Compound; Symmetry; System; Theory; Remark; Work function φ [eV]; observed
Ag(10-11) slab; R-3m, #166; slab thickness = 12.3 Å; GGA-PBEsol; -; 4.53; Ag (Fm-3m): work function = 4.6 eV (approximate)
SnPbSi4Ge6; Cm; (010) surface, 12.2 Å film; GGA-PBE; -; 4.45; -
Al2 Cd1; -; slab model of the (100) surface, approximately 7 Å thick, {110} in cubic notation, with lithium replacing the outermost cadmium; GGA-PBE; -; 3.73; -
Bi2TaNbSe8; -; sheet; SCAN; -; 5.59; -
Ga1 Ni2 Sb1(1 0 0) slab; Pmn2_1, #31; slab thickness = 5.5 Å; GGA-PBE; -; 4.64; -
Hf2TiC3; Immm; (010) surface, 9.0 Å film; GGA-PBE; -; 4.11; -
CaMnSi; P4/nmm; (100) surface, 9.7 Å film; GGA-PBEsol; -; 3.40; -
Pt1 Ru3(1 0 0) slab; Imm2, #44; slab thickness = 5.4 Å; r²SCAN; -; 4.78; -
N2 Ru1 W1(11-20) slab; P3m1, #156; slab thickness = 7.1 Å; GGA-PBE; -; 4.55; -
monteponite (CdO); -; (0 0 1) facet, slab thickness = 4.7 Å; LDA; doubtful; 5.26; -
Mo1 O1 Se1(0 0 1) slab; P2_13, #198; slab thickness = 11.1 Å; GGA-PBEsol; doubtful: the cells may differ in a second way, such as a distortion that only some of them made, so their differences needn't come from the stated change; 4.97; -
breithauptite (NiSb); -; (11-20) facet, slab thickness = 7.8 Å; GGA-PBEsol; -; 4.75; -